Computed values

Crystal & Symmetry & System & Theory & Result & measured \\
\hline
orthorhombic Sc$_6$SbTe$_2$ & Pnma, orthorhombic & - & DFT-r2SCAN & DOS(E$_F$) (with SOC) 0.70 per eV per atom & - \\
hexagonal Co$_6$AuP$_4$ & P$\bar{6}$m2, hexagonal & - & DFT-r2SCAN & ρλ product along the least favorable axis 38.8 ×10⁻¹⁶ Ω m² & - \\
rhombohedral CsYZn$_2$Cl$_8$ & R$\bar{3}$, rhombohedral & - & DFT-HSE06 & calculated minimum direct band gap 5.33 eV; calculated band gap with SOC 5.23 eV & - \\
cubic ordered Ta$_{0.5}$Nb$_{0.5}$Co$_2$ & F$\bar{4}$3m, cubic & - & r2SCAN+SOC & spin magnetisation 0.97 T & - \\
monoclinic Na$_3$BN$_2$ & P2$_1$/c, monoclinic & - & DFT-r2SCAN & shear modulus G 25.5 GPa; tensile modulus 65.6 GPa; transverse contraction ratio 0.29; ρ$_{calc}$ 2.19 g/cm^3; bulk modulus −V(∂P/∂V) 50.9 GPa; A^U 0.70 & density 2.1 g/cm³ (monoclinic) \\
La2Pd4Zn3 & Cmce & - & DFT-r2SCAN & La 5d partial density of states at the Fermi level per eV per La atom 0.66; La 4f partial density of states at the Fermi level per eV per La atom 0.080; Pd 4d partial density of states at the Fermi level per eV per Pd atom 0.13; Zn 3d partial density of states at the Fermi level per eV per Zn atom 0.008 & - \\
rhombohedral In$_6$WO$_{12}$ & R$\bar{3}$, rhombohedral & - & GW (G0W0@r2SCAN) & calculated VBM–CBM gap 3.75 eV & - \\
rhombohedral AmGeO & R$\bar{3}$m, rhombohedral & - & r2SCAN shifted to the HSE06 gap & ordinary refractive index at 589 nm 3.03; n$_c$(589 nm) 3.50 & - \\
monoclinic Ca$_2$Au$_2$Sn & C2/c, monoclinic & 119Sn Mössbauer spectroscopy & DFT-r2SCAN & Sn isomer shift δ (vs. CaSnO$_3$ or SnO$_2$) 1.81 mm/s; Sn Mössbauer ΔE$_Q$ -0.36 mm/s; principal component of the electric field gradient at the tin site 4.34 ×10²¹ V/m²; Sn quadrupolar asymmetry parameter η$_Q$ 0.03 & - \\
FeCoIr3 & R3m & - & DFT-r2SCAN & D(E$_F$) 0.95 per eV per atom & - \\
rhombohedral Zr$_4$MoC$_5$ & R$\bar{3}$m, rhombohedral & - & DFT-r2SCAN & principal component of the electric field gradient at the molybdenum site -8.11 ×10²¹ V/m²; Mo quadrupolar asymmetry parameter η$_Q$ 0.00; unsigned quadrupole coupling constant (QCC) of Mo 4.32 MHz; frequency of the uppermost Mo NQR line 1.29 MHz & - \\
LaCoIrSn2 & P4/nmm & - & DFT-r2SCAN & 5d orbital population per La atom (occupied states) 2.2; normalized first moment of the occupied La 5d projected density of states about E$_F$ -2.47 eV; 4f orbital population per La atom (occupied states) 0.2; normalized first moment of the occupied La 4f projected density of states about E$_F$ -1.57 eV; 3d orbital population per Co atom (occupied states) 7.9; normalized first moment of the occupied Co 3d projected density of states about E$_F$ -1.64 eV & - \\
monoclinic VHBr$_4$ & C2/c, monoclinic & - & DFT-HSE06 & calculated VBM–CBM gap 2.41 eV & - \\
monoclinic K$_3$O & C2/m, monoclinic & - & r2SCAN+rVV10 & first-neighbor distance r(K–O) 2.60 Å & - \\
Ca2CoNb2O8 & C2/c & - & r2SCAN+U & T$_{Curie}$ 0.76 K; magnetic transition temperature (MFA) 8.9 K; paramagnetic Curie temperature θ$_p$ 8.9 K; magnon bandwidth 3.7 meV & - \\
trigonal Ag$_3$In$_2$SbSe$_6$ & P$\bar{3}$m1, trigonal & - & DFT-r2SCAN & first-neighbor distance r(In–Se) 2.79 Å; first-neighbor distance r(Ag–Se) 2.83 Å; first-neighbor distance r(Sb–Se) 2.87 Å & - \\
tetragonal Mn$_3$NiPt$_{12}$ & P4/mmm, tetragonal & - & DFT-r2SCAN & ⟨q$_{Bader}$⟩(Mn) 1.13 e; ⟨q$_{Bader}$⟩(Ni) 0.54 e; ⟨q$_{Bader}$⟩(Pt) -0.33 e & - \\
Ba2YPtO6 & Fm-3m & - & DFT-r2SCAN & volume magnetization μ$_{0M}$ 0.080 T; DOS spin polarization at E$_F$ -97 % & - \\
cubic AlV$_4$Te$_8$ & F$\bar{4}$3m, cubic & - & r2SCAN+rVV10 & conduction-band effective mass 14.00 mₑ & - \\
orthorhombic NaEuAsS$_4$ & Ama2, orthorhombic & - & DFT-r2SCAN & conduction-band effective mass 1.20 mₑ & - \\
cubic TbOsGa$_3$ & Pm$\bar{3}$m, cubic & - & DFT-r2SCAN & D(E$_F$) 0.39 per eV per atom & - \\
hexagonal KPt$_5$ & P6/mmm, hexagonal & - & DFT-r2SCAN & reflectance (λ = 450 nm) 62 %; reflectance (λ = 550 nm) 63 %; reflectance (λ = 633 nm) 66 %; reflectance (λ = 650 nm) 66 % & - \\
TiTaNb2 & P4/mmm & - & DFT-r2SCAN & Im ε$_{inter}$ at ħω = 3 eV 17; Im ε$_{inter}$ at ħω = 5 eV 16 & - \\
Nd2(XeF2)5(AsF6)6 & C2/m & - & r2SCAN+rVV10 & electron effective mass along c 7.9 mₑ; electron effective mass along the b axis 13 mₑ & - \\